DFT results

Ge in place of Ga or In at the interface of In0.5Ga0.5P on GaAs(001), 1.56×10¹⁴ per cm²; HSE06; segregation energy (from the interior of GaAs): -0.04 eV; segregation energy (from the interior of In0.5Ga0.5P): -0.10 eV; partition energy (inside In0.5Ga0.5P less inside GaAs): 0.06 eV